Computed values

We ran r2SCAN+rVV10 on Y2Se3 (Pnma) and found that its shear modulus is 34 GPa and its Young's modulus is 89 GPa.
We ran r2SCAN+rVV10 on CsBa2LaPt2Zn2C12 (P-3m1) and found that its shear modulus is 44 GPa and its Young's modulus is 116 GPa.